Calculated properties

compound & case & theory & remark & isotropic ¹⁷O hyperfine coupling [MHz] & principal ¹⁷O hyperfine value (smallest in size) [MHz] & principal ¹⁷O hyperfine value (middle in size) [MHz] & principal ¹⁷O hyperfine value (largest in size) [MHz] \\
\hline
amorphous InGaZnO4 of low density (4.75 g/cm³) & O atom (neighbours Ga at 1.84 Å (which has 4 O), In at 2.17 Å (5 O), In at 2.27 Å (4 O); 3.09 Å from the defect) at an O vacancy (charge +1; the missing O was bonded to 3 In and 1 Ga; nearest metals In at 2.0 Å, In at 2.3 Å, In at 2.5 Å, Ga at 2.7 Å and Zn at 3.5 Å) & LAK on r²SCAN geometries & not checked against measurements; a learned potential made the glass; this form is never the stable one in HSE06 & -90.0 & -80.0 & -81.0 & -110 \\